InGa7N8 in Cm, (010) surface / r2SCAN meta-GGA / surface energy γ 2.30 J/m^2
Ir2 Mo1 Ti3 in P-3m1, No. 164, (10-12) facet / r2SCAN meta-GGA / surface energy γ 3.11 J/m^2